First-principles data

When one gallium atom on an unsupported, defect-free monolayer of 1T-PtS2 is calculated with RPBE on r2SCAN+rVV10 geometries (remark: not checked against measurements), the ΔE‡ for passage through the sheet from the most stable site is 3.63 eV.
When a vacancy on the Si sublattice in beta-SiC (3C polytype, charge +1, spin 1/2, about C2v symmetry, nucleus: C with 4 Si at 1.89 to 1.90 Å, 2.94 Å from the atom with the most spin, mean of 4 alike) is calculated with DFT-HSE06 (remark: a lower, rearranged state exists; the state is in doubt; may be spin-contaminated), the principal ¹³C hyperfine coupling constant of smallest magnitude is 11.2 MHz, the ¹³C hyperfine principal value A2 (intermediate in magnitude) is 11.7 MHz, the largest-magnitude principal component of the carbon-13 HFC tensor is 23.1 MHz and the core contribution to A_iso(¹³C) is -3.94 MHz.
We ran r2SCAN+rVV10 on polar orthorhombic (Pca21) ZrO2 with Sr on 6.25% of the cation sites and compensating vacancies on 3.12% of the O sites ((001) film at -2% biaxial strain, one quasi-random Zr30Sr2O62 cell) and found that its Q_Bader(Sr), mean is 1.59 e, its Q_Bader(Zr), mean is 2.67 e and its Q_Bader(O), mean is -1.35 e.
We ran RPBE//r2SCAN+rVV10 on the reaction O-GaMe2* + NH2 → O-GaMe(CH2)* + NH3 (hydrogen abstraction by a radical; following O-H* + GaMe3 → O-GaMe2* + CH4; the grafted Ga is bonded to one O and one OH of the surface) on α-cristobalite SiO2(101) with 4.9 single silanols per nm² (1.63 nm² cell) (remark: not checked against measurements; a lower path may exist; depends by tenths of an eV on whether the radical is hydrogen-bonded; depends on whether the radical takes a hydrogen bond) and found that its forward barrier from the adsorbed state is 0.53 eV, its E(TS) − E(separated reactants) is 0.28 eV, its reverse activation energy relative to the adsorbed products is 0.97 eV and its effective activation barrier E_eff (maximum height of any state above any preceding state, desorption included) is 0.53 eV.
We ran DFT-r2SCAN on a freestanding [0001]-oriented nanowire, 1 nm in diameter, of Os [P6_3/mmc] (24-atom repeat unit, axial transport at 300 K) (remark: not checked against measurements; magnetic here, unlike the bulk, perhaps spuriously; functionals differ widely on its moments) and found that its ballistic conductance Gb is 9.63 G₀, its Sharvin conductance per unit area is 0.956 ×10¹⁵ S/m², its area-normalized ballistic conductance relative to bulk is 0.665, its conductivity ratio σ/σ_bulk assuming equal, constant relaxation times is 0.284 and its ratio of majority-spin to total ballistic conductance is 53 %.
We ran transition-state theory with Eckart tunneling on ωB97M-V//ωB97X-D3(BJ) on the metathesis reaction TiBr4 + SiH2I2 → TiBr3I + SiH2BrI in the gas phase (remark: not checked against measurements) and found that its log10 of the per-collision reaction probability at 100 °C in the high-pressure limit is -20.4, its log10 of the per-collision reaction probability at 200 °C in the high-pressure limit is -17.2, its log10 of the per-collision reaction probability at 300 °C in the high-pressure limit is -15.2 and its log10 of the per-collision reaction probability at 400 °C in the high-pressure limit is -13.7.
When YPdZn [Pnma] (after r2SCAN structural relaxation, unit cell with b < a < c) is calculated with r2SCAN + SOC, the resistivity–mean free path product for transport along a, constant-λ approximation is 16.1 ×10⁻¹⁶ Ω m², the ρ₀λ product along b (constant mean free path approximation) is 10.2 ×10⁻¹⁶ Ω m², the ρ₀λ product along c (constant mean free path approximation) is 38.8 ×10⁻¹⁶ Ω m² and the ρ×λ figure of merit (constant mean free path, from the isotropic average of the conductivity tensor) is 16.2 ×10⁻¹⁶ Ω m².
When a free-standing Hf0.5Zr0.5O2 slab (parent phase: polar orthorhombic Pca21, orientation: (011), cation layers: 8) (polar axis c, Hf and Zr in alternate planes, with 2 × (F⁻ added on the positive face and O replaced by F on the negative face) per 37 Å² cell, faces named by its polarization as cut) is calculated with r2SCAN+rVV10 (remark: not checked against measurements; the film left that phase as it relaxed, and what it became depends on the search), the ⟨dM–F⟩ for μ_2-F at the positive polar surface is 2.21 Å, the average Bader charge on F atoms bonded to 2 cations at the positively polarized surface is -0.78 e, the ⟨dM–O⟩ for μ_3-O at the positive polar surface is 2.11 Å and the average Bader charge on O atoms bonded to 3 cations at the positively polarized surface is -1.29 e.
We ran rev-vdW-DF2//r2SCAN+rVV10 on the etch step (*Ge)2(*GeH)SiF + HF(g) + H2O(g) → (*Ge)2SiF2 + *GeH2 + H2O(g) (HF breaking the Si-Ge dimer bond, with H2O as the proton's relay) on Si0.5Ge0.5(100)-(2×1), with one H on each dimer atom (at a site where one Si atom starts bonded to F at 1.61, Ge at 2.38, Ge at 2.39, Ge at 2.45 Å, 1.22 nm² cell) (remark: r2SCAN+rVV10 missed its lab check on barriers; a higher saddle may lie on the way; a lower path may exist; one random arrangement of the alloy; the saddle covers only a later part of the step; the saddle covers only part of the step) and found that its reverse activation energy from the adsorbed products is 1.53 eV.
We ran ωB97M-V/C-PCM//B3LYP-D4 on the reaction of the SiO2 model cluster Si(OH)3-OSiH3 with HF2⁻ and NH4⁺ in water that breaks the Si–O bond (extra explicit H2O: 3, etchant: 1 mol/L, preassociated, mechanism: associative) (remark: this method missed its lab check) and found that its effective activation Gibbs energy at 25 °C (maximum rise above the lowest preceding minimum, reactants included) is 52.1 kJ mol⁻¹ and its base-10 logarithm of the per-bond Eyring rate in s⁻¹ at 25 °C and a pre-associated etchant concentration of 1 mol L⁻¹ is 3.7.
We ran DFT-HSE06 on the N–N complex (N_O–N_O) in bixbyite In2O3 [Ia-3] (charge +1, spin 1/2, about C2 symmetry, nucleus: In with 5 O at 2.17 to 2.20 Å and 1 N at 2.28 Å, 2.28 Å from the atom with the most spin, mean of 2 alike) and found that its CQ(¹¹⁵In) is 120 MHz, its EFG asymmetry parameter η is 0.66, its integrated spin magnetization in the atom's Voronoi volume is 0.002 electrons, its s contribution to the site's PAW-sphere spin magnetisation is -0.001 electrons, its PAW-sphere p spin population of the atom is 0.001 electrons and its atomic d spin population ρd (PAW sphere) is 0.003 electrons.
When an O atom (neighbours Ga at 1.84 Å (which has 4 O), Zn at 1.98 Å (4 O), In at 2.11 Å (5 O); 3.14 Å from the defect) at an O vacancy (charge +2; the missing O was bonded to 2 In and 1 Ga; nearest metals In at 2.2 Å, Ga at 2.3 Å, Zn at 2.8 Å and In at 3.3 Å) in amorphous InGaZnO4 of low density (4.75 g/cm³) is calculated with HSE06 ΔSCF on r2SCAN geometries (remark: not checked against measurements; a learned potential made the glass; includes a lasting rearrangement of the glass; without the cell's charged background, about 0.2 eV higher per unit of positive charge), the core-electron binding energy shift ΔCEBE of O 1s from the O mean in the defect-free film is 0.15 eV.
We ran transition-state theory on rev-vdW-DF2//r2SCAN+rVV10 on the reaction O-H* + SiMe3(NHSiMe3) → O-SiMe3* + SiMe3(NH2) (SiMe3(NHSiMe3) = hexamethyldisilazane) on OH-terminated amorphous HfO2 (6.7 OH nm⁻²) (A = 1.19 nm², P = 10 Pa) (remark: this method missed its lab check on sticking probabilities; a lower path may exist; one patch of a glass that a learned potential made) and found that its log10(r_net / s⁻¹) per site at 150 °C, competing reactions neglected is -4.9, its log10(r_net / s⁻¹) per site at 250 °C, competing reactions neglected is -4.6, its log10(r_net / s⁻¹) per site at 350 °C, competing reactions neglected is -4.4 and its log10(r_net / s⁻¹) per site at 450 °C, competing reactions neglected is -4.3.
When Sb-doped InGaZnO4 (R3m, 11.1% of In sites substituted, 1.4×10²¹ cm⁻³) (Ga and Zn ordered into separate layers, periodic impurities in the neutral charge state, lattice vectors from r2SCAN before doping, SOC off) is calculated with DFT-r2SCAN (remark: not checked against measurements; one dopant per cell can't show mixed charge states), the number of itinerant carriers in the host bands per dopant is 0.00.
When a Br atom (bonded to 2 Ru of the surface) of reacted TiBr4 (split into Br3Ti (on Al and Ru) and Br (on Ru)) on bare RuAl(110) (coverage 1.00 per nm²) is calculated with PBEsol ΔSCF on r2SCAN+rVV10 geometries (remark: not checked against measurements; other products may be lower), the ΔBE(Br 3d5/2) vs. Br bonded to Ti in TiBr4(g) (adsorbate-free surface work function Φ added) is -2.22 eV.
When gaseous CH3CH(CH3)NCHCHNC(CH2)CH3 is calculated with PBE0-D3(BJ), the shortest C-H bond length is 1.080 Å, the d_max(C-H) is 1.10 Å, the shortest C-C distance is 1.330 Å, the longest C-C bond length is 1.52 Å, the shortest C-N bond length is 1.260 Å and the d_max(C-N) is 1.45 Å.
We ran PW6B95-D3(BJ)//ωB97X-D3(BJ) on the gas-phase reaction SiCl(CH3)3 + C6H5OH → Si(CH3)3(OC6H5) + HCl (second reactant: a molecular model of a phenolic hydroxyl; surface modeled: an oxidised carbon mask, or a resist) (remark: not checked against measurements) and found that its enthalpy of activation at 298 K (singlet pathway, from separated reactants) is 108.3 kJ mol⁻¹.
We ran DFT-PBEsol on interstitial N at the coincidence interface of tetragonal MoSi2(110) with N-terminated WC-type TaN(0001) (interfacial solute density of one atom per 0.71 nm², 4:9 surface cells in coincidence at 0.1°, TaN side strained by 2.8% and 2.5%) (remark: the same calculation in r2SCAN missed its lab check; an idealized interface, with no sites tried inside the TaN; the fracture surfaces are metastable) and found that its Rice-Wang change in work of separation per solute atom, solute on the MoSi2 fracture surface (negative if embrittling) is -0.49 eV.
We ran scalar-relativistic CCSD(T) on a pair of neutral H and Al atoms in vacuum (pair energy minus the sum of the isolated-atom energies, lowest state found) (remark: not checked against measurements) and found that its V(r = 0.6 Å) is 32.93 eV, its V(r = 0.7 Å) is 20.63 eV, its V(r = 0.8 Å) is 12.26 eV, its V(r = 0.9 Å) is 6.613 eV, its V(r = 1 Å) is 2.859 eV and its V(r = 1.1 Å) is 0.398 eV.
We ran r2SCAN+rVV10 on the reaction Si-C + H2O → Si-OH + H-C of one molecule with one Si-C bond in organosilicate glass (SiCOH) with 25% of its bridges as Si-CH2-Si (Si32C16O48H32 model) (one bond chosen as representative, 1.86 Å long, coordination 3 O + 1 C at the attacked Si and 2 H + 2 Si at the leaving C, angles to the bond at that C 106°, 109°, 117°) (remark: the glass is a bond-switching model) and found that its change in zero-point energy on forming the prereaction complex from the gas-phase molecule and the empty glass is 0.09 eV, its ZPE(TS) − ZPE(free gas) − ZPE(empty glass) is -0.03 eV and its zero-point contribution to the energy of reaction (referenced to the isolated molecule and pristine glass) is 0.12 eV.
We ran r2SCAN+rVV10 on Ag_6 on clean GaAs(110) (no reaction with the surface) (remark: this method missed its lab check; a larger cell may hold a lower, longer shape; the flat form isn't level) and found that its energy of the heaped or upright form less the flat-lying form is 0.40 eV.
We ran r2SCAN-D4/SMD//B3LYP-D4 on the aqueous-phase reaction between HF and SiH(GeH3)2(SiH3) forming SiHF(GeH3)2 and SiH4 (undissociated species, c = 1 mol/L, pure H2O as implicit solvent only) (remark: checked against only a few measurements; the continuum hydrates HF too weakly) and found that its free-energy change ΔG from reactants to products at 25 °C is -89.3 kJ mol⁻¹.
We ran harmonic transition-state theory on rev-vdW-DF2 on H* + Ta(CH3)4Cl* → CH4* + Ta(CH3)3Cl* on Al-terminated Al3Ta(110) (remark: this method missed its lab check on barriers; a lower path, on which other bonds change too, may exist) and found that its 300 °C reverse rate constant per site at unit coverages, log10(k/s⁻¹) is -7.4.
When the reaction Si-H* + Si2H6 → Si-SiH2(SiH3)* + H2 on hydrogen-terminated silicon (110) surface with one H atom on each topmost Si (surface cell area 1.25 nm²) is calculated with HSE06-D3(BJ)//r2SCAN+rVV10 (remark: r2SCAN+rVV10 missed its lab check on barriers), the activation energy Ea referenced to the adsorbed state is 2.52 eV and the transition-state energy referenced to the reactants at infinite separation is 2.18 eV.